DFT results

With GGA-PBE, we obtain for a neutral barium vacancy (VBa) (next to 8 Ba) in Ba3Sr [Fm-3m, No. 225] (32-atom simulation cell) a near-Fermi-level density of states (DOS, window half-width ≈ 0.4 eV) of 1.112 states/eV per atom.
With GGA-PBE, we obtain for CaAl2Si2 [P-3m1, No. 164] (biaxially strained by +1% in the (0001) plane) a near-Fermi-level density of states (DOS, window half-width ≈ 0.4 eV) of 0.146 states/eV per atom.
Calculations on Zr substituting for Ta in Hf3TaC4 [P4/mmm] (1 in 4) with GGA-PBEsol yield a near-Fermi-level density of states (DOS, window half-width ≈ 0.4 eV) of 0.190 states/eV per atom.
With r²SCAN, we obtain for lead at the antimony position (PbSb) in geversite (PtSb2) (with 6.25% lead) a near-Fermi-level density of states (DOS, window half-width ≈ 0.4 eV) of 0.233 states/eV per atom.
Calculations on a neutral Nb vacancy in fluorite-type NbH2 [Fm-3m] (24-atom cell) with LDA yield a near-Fermi-level density of states (DOS, window half-width ≈ 0.4 eV) of 0.397 states/eV per atom.
Calculations on lead at the aluminum position (PbAl) in MoAlB MAB phase (sublattice concentration 1/10) with r²SCAN yield a near-Fermi-level density of states (DOS, window half-width ≈ 0.4 eV) of 0.227 states/eV per atom.
Calculations on F substituting for C in HfWCN [P3m1] (1 in 9) with r2SCAN+SOC yield a near-Fermi-level density of states (DOS, window half-width ≈ 0.4 eV) of 0.318 states/eV per atom.
Calculations on neutral oxygen in an interstitial position (O(i)) in hP12-WB2 [P63/mmc, No. 194] (48-atom simulation cell) with GGA-PBE yield a near-Fermi-level density of states (DOS, window half-width ≈ 0.4 eV) of 0.274 states/eV per atom.
With GGA-PBEsol, we obtain for Sc substituting for W in WTaTe4 [P-6m2] (25% Sc) a near-Fermi-level density of states (DOS, window half-width ≈ 0.4 eV) of 0.656 states/eV per atom.
With RPBE, we obtain for Ba substituting for Cs in CsHg2 [Fd-3m] (1 in 8) (remark: doubtful) a near-Fermi-level density of states (DOS, window half-width ≈ 0.4 eV) of 0.719 states/eV per atom.
With GGA-PBEsol, we obtain for a neutral silver-on-arsenic antisite (AgAs) in SrAg4AsSb [R3m, No. 160] (28-atom simulation cell) a near-Fermi-level density of states (DOS, window half-width ≈ 0.4 eV) of 0.251 states/eV per atom.
With GGA-PBE, we obtain for SnSiGe2 [Pm, No. 6] a near-Fermi-level density of states (DOS, window half-width ≈ 0.4 eV) of 0.077 states/eV per atom.